DFT results

With PBEsol, we obtain for HfMo₂N₃ [P3̄m1] (at the lattice parameters of HfRu₂N₃) a DOS near E_F (about ±0.2 eV) of 0.343 states/eV per atom.

With PBE, we obtain for a sheet of Nb2Mo2S5Se3 (+1% biaxial strain in its plane) a DOS near E_F (about ±0.2 eV) of 0.545 states/eV per atom, a strain energy E_s of 2.160 meV per atom and a mean in-plane stress (σ_xx + σ_yy)/2 (negative in compression) of 1.289 N/m.

With PBE, we obtain for Ru₂PtNi [P4/mmm] a DOS near E_F (about ±0.2 eV) of 1.646 states/eV per atom and a mean Fermi velocity ⟨v_F⟩ of 3.025 10⁵ m/s.

Calculations on PtPd2 [P-3m1] with LDA yield a DOS near E_F (about ±0.2 eV) of 1.941 states/eV per atom and a mean Fermi velocity ⟨v_F⟩ of 3.117 10⁵ m/s.